First-principles data

compound	symmetry	functional	remark	enthalpy of formation [eV/atom]
tetragonal Rb2Ba2BiSb	P-4m2	r²SCAN+D3(BJ)-ATM	-	-0.88
rhombohedral Cd3HgS2Se2	R3m	HSE06	-	-0.64
orthorhombic BaMg3	Pmmm	PBEsol	-	0.00
orthorhombic PdCu3	Cmcm	PET-OMat-S (machine-learned potential)	-	-0.07
trigonal Be3Zn5S8	P3m1	PET-OMat-S (machine-learned potential)	-	-0.86
BaGeTeO6	P-6c2	PBEsol	-	-1.88
trigonal TaNbCSn	P-3m1	OFR2	doubtful: it includes the strain energy of another functional's geometry	-0.46
rhombohedral Zn2In2O5	R3m	PBEsol	-	-1.48
rhombohedral V6Mo	R-3	HSE06	-	-0.05
orthorhombic ScIn2N3	Imm2	LDA	doubtful: it includes the strain energy of another functional's geometry	-0.73
tetragonal NiPdO2	I4_122	HSE06	doubtful: it includes the strain energy of another functional's geometry	-0.92
orthorhombic TaVAsP	Imm2	PBEsol	-	-0.77
monoclinic CuCdAlTe3	Cm	MACE-MPA-0 (machine-learned potential)	-	-0.40
CaTi2N3	Immm	MACE-MPA-0 (machine-learned potential)	-	-1.56
cubic RbPN2	Fd-3m	RPA@r²SCAN	doubtful: it includes the strain energy of another functional's geometry	-0.52
cubic Rb2HgTe	Fm-3m	LDA	-	-0.74
Ba4Ca2HfO8	I4/mmm	PBEsol	-	-2.83
Sc4S2TeSeH4	C2/m	PBEsol	-	-1.28
monoclinic MnRuP4	P2/m	RPA@PBEsol	doubtful: it includes the strain energy of another functional's geometry	-0.52
orthorhombic CaIn2O4	Cmcm	BLYP	-	-2.13
monoclinic GaAl2N2Sb	Cm	LDA	doubtful: it includes the strain energy of another functional's geometry	-0.75
trigonal KNaZn2P2	P-3m1	r2SCAN	-	-0.57
MgZr2Rh	P4mm	WC	-	-0.40
rhombohedral K3Au3P2	R-3m	MACE-MPA-0 (machine-learned potential)	doubtful: it relaxed to a cell whose proportions differ from the given one's by over 8%	-0.49